Computed values

PET-OMat-S (machine-learned potential) run on L21 Co2FeAl, Cd_Al, substituted fraction x = 1/8 finished: substitutional energy = 2.6 eV
N12 run on YRhPdIn in F-43m, Ir substituting for Rh, 1 in 8 finished: substitutional energy = 0.3 eV
MACE-MPA-0 (machine-learned potential) run on Zr2TiNb2N5 in I4mm, C_N (next to 2 Nb and 4 Zr), substituted fraction x = 1/25 finished: substitutional energy = 1.2 eV
r2SCAN meta-GGA run on Sr2Zn2As3 in C2/m, Ag_Zn (site 1 of 2), substituted fraction x = 1/12 finished: substitutional energy = 0.8 eV
r2SCAN+D3(BJ) run on MgZnO2 in P3m1, Al substituting for Zn, 1 in 9 (remark: doubtful: it includes the strain energy of another functional's geometry) finished: substitutional energy = -2.4 eV
DFT-LDA run on CaYS2 in R-3m, Pb substituting for Ca, 1 in 7 (remark: doubtful: it includes the strain energy of another functional's geometry) finished: substitutional energy = 4.3 eV
r2SCAN meta-GGA run on Ti3TaAl2C2 in P3m1, Hf_Ti (site 2 of 3), substituted fraction x = 1/12 finished: substitutional energy = 0.3 eV
DFT (PBEsol) run on L12 PdCu3 in Pm-3m, Sb_Pd, substituted fraction x = 1/8 finished: substitutional energy = 0.4 eV
DFT (PBEsol) run on ZnFePO5 in P-1, Sb substituting for P, 1 in 4 finished: substitutional energy = 4.7 eV
HSE06 hybrid DFT run on H4MnAs3NS6 in R3, O_N, substituted fraction x = 1/4 (remark: doubtful: it includes the strain energy of another functional's geometry) finished: substitutional energy = 2.7 eV
DFT (PBEsol) run on AgIn3P2Se2 in P-4m2, Si substituting for P, 1 in 8 finished: substitutional energy = 1.3 eV
PET-OMat-S (machine-learned potential) run on Ga3Al2BAs6 in P3m1, Si substituting for Al (site 1 of 2), 1 in 6 finished: substitutional energy = 1.2 eV